DFT results

SnSi7 (space group P3m1) (-0.8% uniaxial strain along [1-100]) was studied in r2SCAN, where its volume equals 21.6 Å³ per atom.

Within PBEsol, tetragonal InAl2P3 (space group No. 119) is found to have an elastic constant C33 of 113.2 GPa, an elastic constant C44 of 52.71 GPa, a Poisson's ratio (Hill average) of 0.284, a Vickers hardness (empirical estimate) of 6.105 GPa, a longitudinal speed of sound in a polycrystal of 6.374 km/s and a transverse speed of sound in a polycrystal of 3.502 km/s.

Pd2Ga3 (space group P-3m1) (on the lattice of Pd2Al3) was studied in HSE12s, where its lowest optical phonon at the zone centre (negative if imaginary) equals 100.3 cm⁻¹.

Within PBEsol, InAl4Sb4P (space group Cm) (remark: doubtful) is found to have a static permittivity of 14.4.